DFT results

La$_2$Se$_5$Zr [Pnma, #62] by r²SCAN+rVV10 => atomic volume 25 Å³ per atom
double perovskite AlCa$_2$NbO$_6$ by HSE06 => calculated minimum vertical gap between the valence and conduction bands 5.17 eV
Al$_4$Ba [I4/mmm, #139] by r2SCAN => enthalpy of formation -0.3 eV per atom [measured: formation enthalpy = -28 kcal/mol, or -0.243 eV/atom (298 K)]
IrTaTi$_4$ [C2/m, #12], (010) slab by RPBE => E$_{ad}$ of O using RPBE -3.029 eV